Simulation summary

At the the study of adsorption in HSE06 (starting from r2SCAN+rVV10's structures) level, a (010)-oriented monoclinic SrHg2Te3 surface in Cc shows an E_ads(S) from HSE06 of 0.26 eV. According to the study of adsorption in HSE06 (starting from r2SCAN's structures), a (201)-oriented monoclinic CaPd3Bi2 surface in C2/m has an E_ads(S) from HSE06 of -1.03 eV.